DFT results

compound	symmetry	functional	remark	energy of mixing from ZrRh and ZrRu in the Cmcm structure [meV/atom]
orthorhombic Rh<sub>3</sub>RuZr<sub>4</sub>	Amm2, #38	DFT (PBEsol)	doubtful: the cell and its end members may not have kept one structure	-26.97